Computed values

## Sr2MgCuZn2 intermetallic (Ibam, no. 72)
r2SCAN results
reflectance trough wavelength: 560 nm
dip reflectivity R_dip: 63 %

## SrNi2Ga5 intermetallic (Immm, no. 71)
r2SCAN results
reflectance trough wavelength: 420 nm
dip reflectivity R_dip: 46 %

## Mg2InGa (P4/mmm)
r2SCAN results
reflectance trough wavelength: 630 nm
dip reflectivity R_dip: 67 %

## Ca3Ru4Sn4 intermetallic (I-43m, no. 217)
r2SCAN results
reflectance trough wavelength: 560 nm
dip reflectivity R_dip: 36 %

## CuAu2GeTe4 (I-4)
r²SCAN+rVV10 results
reflectance trough wavelength: 600 nm
dip reflectivity R_dip: 24 %

## CaCuBN (P4/nmm, no. 129)
r2SCAN results
reflectance trough wavelength: 450 nm
dip reflectivity R_dip: 20 %

## PrAu2Al2 intermetallic (P4/nmm, no. 129)
r2SCAN results
reflectance trough wavelength: 400 nm
dip reflectivity R_dip: 40 %

## Ti2TaPt5 intermetallic (Ibam, no. 72)
r2SCAN results
reflectance trough wavelength: 530 nm
dip reflectivity R_dip: 51 %

## La2Pt4InSn (P-3m1)
r2SCAN results
reflectance trough wavelength: 520 nm
dip reflectivity R_dip: 38 %

## barium zinc niobium oxide (Ba2ZnNbO6) (Fm-3m, no. 225)
r2SCAN results
reflectance trough wavelength: 630 nm
dip reflectivity R_dip: 1 %

## ScPdAl intermetallic (P-62m, no. 189)
r2SCAN results
reflectance trough wavelength: 690 nm
dip reflectivity R_dip: 56 %

## calcium gallium silicide (CaGaSi) (P-6m2, no. 187)
r2SCAN results
reflectance trough wavelength: 650 nm
dip reflectivity R_dip: 27 %

## Ca2Rh2Zn intermetallic (Immm, no. 71)
r2SCAN results
reflectance trough wavelength: 440 nm
dip reflectivity R_dip: 44 %

## BaMgAg2In (I-4m2)
r2SCAN results
reflectance trough wavelength: 450 nm
dip reflectivity R_dip: 54 %

## La3Zn2Ga4 (C2/m)
r2SCAN results
reflectance trough wavelength: 700 nm
dip reflectivity R_dip: 43 %

## NbZn intermetallic (P4/mmm, no. 123)
r2SCAN results
reflectance trough wavelength: 610 nm
dip reflectivity R_dip: 48 %

## zirconium rhodium aluminum germanide (Zr3RhAl3Ge2) (P-62m, no. 189)
r2SCAN results
reflectance trough wavelength: 480 nm
dip reflectivity R_dip: 47 %

## hafnium vanadium nitride (HfVN) (P4/nmm, no. 129)
r2SCAN results
reflectance trough wavelength: 540 nm
dip reflectivity R_dip: 40 %

## Ni3CoS4 (P-43m)
r2SCAN results
reflectance trough wavelength: 450 nm
dip reflectivity R_dip: 37 %

## lanthanum germanide (LaGe) (Cmcm, no. 63)
r2SCAN results
reflectance trough wavelength: 490 nm
dip reflectivity R_dip: 42 %

## Ac2MgGa7 (P-4m2)
r2SCAN results
reflectance trough wavelength: 610 nm
dip reflectivity R_dip: 61 %

## Y5Rh4Ir (P4/mmm)
r2SCAN results
reflectance trough wavelength: 480 nm
dip reflectivity R_dip: 31 %

## ZrPt3Zn2 intermetallic (P-3m1, no. 164)
r2SCAN results
reflectance trough wavelength: 430 nm
dip reflectivity R_dip: 44 %

## Sc3Ag2In3 (P-62m)
r2SCAN results
reflectance trough wavelength: 430 nm
dip reflectivity R_dip: 45 %